Formula	Space group	System	Method	Remark	Result
Mo₂S₃Se	P3m1	-3% (0001) biaxial strain	DFT (LDA)	-	hole mass (harmonic mean over directions) 0.998 m_e
B20 CoSi	P213	+1% biaxial strain in the (001) plane	DFT-PBEsol	-	volume 10.8 Å³/atom
NaNi₄F₁₃ (sodium nickel fluoride)	I4̄	-	PBE+U	-	volume 11.3 Å³/atom
Ni₄AgAuSn₂ intermetallic	P4/mmm	+0.75% (001) biaxial strain	DFT-PBE	-	density of states within about 0.2 eV of the Fermi level 0.559 states/eV per atom; energy relative to the unstrained cell 0.206 meV/atom; mean in-plane stress, positive in tension 0.266 GPa
Ti2Ta2Si3Ge	Pmm2	+2.4% biaxial strain in the (001) plane	DFT-PBEsol	-	density of states within about 0.2 eV of the Fermi level 0.527 states/eV per atom; energy relative to the unstrained cell 16.58 meV/atom; mean in-plane stress, positive in tension 6.850 GPa
Mo₂K₃O₇I	P6₃/mmc	-	DFT-PBEsol	without LO-TO splitting	top optical phonon 945 cm-1
PbF2	Fm-3m	-1.2% biaxial strain in the (001) plane	vdW-DF	-	energy relative to the unstrained cell 1.757 meV/atom; mean in-plane stress, positive in tension -1.133 GPa
MnFeNi₂ intermetallic	P4mm	-	DFT-PBE	-	net moment 1.01 μB/atom